Simulation summary

When a slab model of the tetragonal Hf$_{0.5}$Zr$_{0.5}$O$_{2}$ (112) surface (P42/nmc, free-standing, 8 cation layers) (orientation given in the axes of a 3.6 × 3.6 × 5.2 Å cell, Hf planes alternating with Zr planes, 3 H$_{2}$O per surface, in-plane cell area 37 Å²) is calculated with r²SCAN+rVV10 (remark: not checked against measurements; it may have no barrier to the lower form; some molecules are loosely bound and turn easily; sensitive to the arrangement of H; only metastable; the k-mesh can miss a band edge), the ionisation energy (mean of both faces) is 7.26 eV, the electron affinity (mean of both faces) is 2.21 eV and the calculated band gap (counting any surface states) is 5.05 eV.
When an isolated slab with 8 metal-atom layers built from bulk P21/c ZrO$_{2}$ in the (011) orientation (3 HCl adsorbed on each surface per 38 Å² cell) is calculated with one-shot HSE06 on r²SCAN+rVV10 orbitals and geometries (remark: not checked against measurements; sensitive to the arrangement of H; the k-mesh can miss a band edge), the ionisation energy (mean of both faces) is 7.90 eV, the electron affinity (mean of both faces) is 3.31 eV and the calculated band gap (counting any surface states) is 4.59 eV.
When an isolated slab with 6 metal-atom layers built from bulk P21/c HfO$_{2}$ in the (100) orientation (bare 1×2 slab) is calculated with one-shot HSE06 on r²SCAN+rVV10 orbitals and geometries (remark: this method missed its lab check; the k-mesh can miss a band edge), the ionisation energy (from the bulk band edge, mean of both faces) is 8.67 eV.